First-principles data

- a-InGaZnO4 (cooling rate 3 K/ps), O atom (bonded to 4 In; to 4 In and 1 Zn without the defect; 2.56 Å from the defect) at an O vacancy holding two H (charge +2; as one H on metal and a hydroxyl; the missing O was bonded to 2 In and 1 Ga; nearest metals Ga at 1.9 Å, In at 2.0 Å, In at 2.3 Å, Ga at 3.3 Å and Zn at 3.6 Å): DFT-r2SCAN (remark: such values missed their lab check; a learned potential made the glass; the sign means little, as η is near 1) oxygen-17 quadrupolar coupling C_Q 3.25 MHz, asymmetry parameter η of the electric field gradient tensor 0.93